formula & space group & method & average electron effective mass [mₑ] \\
\hline
AgYTe2 & P3m1 & r2SCAN & 0.72 \\